Q: What does rev-vdW-DF2 give for MoO₂Br adsorbed on Mo(110) with an O precoverage of 10.7 nm⁻² (1.12 nm² cell) (remark: the layer rearranges into a higher form than its reference, and a lower one may exist; the layer has a lower arrangement that the search missed)?
A: The shortest bond from adsorbate Mo to surface Mo is 2.59 Å, the shortest bond from adsorbate O to surface Mo is 2.04 Å, the Mo-Br bond length within the adsorbate is 2.38 Å and the longest Mo-O bond length within the adsorbate is 1.98 Å.